Simulation summary

* thermal ALD of Mo on Mo(110) from Mo(CO)6, then O3, then H2, doses: 10 Pa for 2 s then 100 Pa for 10 s then 100 Pa for 10 s, with 5 s purges: a mean-field microkinetic model on rev-vdW-DF2 (worse than guessing on published processes) (remark: this model missed its lab check; the model has no sink for the precursor's carbon, so any that stays limits growth; saturation is unsure, as dense layers rebuild the surface; unlimited, CVD-like growth from an endless supply of gas, with solid MoC favoured) net Mo growth per cycle (300 °C) 24000 atoms/nm²